Computed values

- PtNiGeSi (space group Pmc21), (010) surface, 6.0 Å film: revPBE near-Fermi-level density of states (DOS, window half-width ≈ 0.2 eV) 0.628 states/eV per atom